Simulation summary

Within r²SCAN, fcc rhenium (remark: doubtful) is found to have an elastic constant C44 of 240.6 GPa.

TiCuAl2 in P4/mmm was studied in MACE-MPA-0 (machine-learned potential), where its elastic constant C44 equals 105.1 GPa, its Poisson's ratio (Hill average) equals 0.245, its longitudinal speed of sound in a polycrystal equals 7.015 km/s, its transverse speed of sound in a polycrystal equals 4.074 km/s and its elastic Debye temperature equals 550.7 K.